Simulation summary

## scandium rhenium oxide Sc$_{6}$ReO$_{12}$ (R$\bar{3}$)
HISS results
maximum atom-resolved spin moment: 0.570 μ_B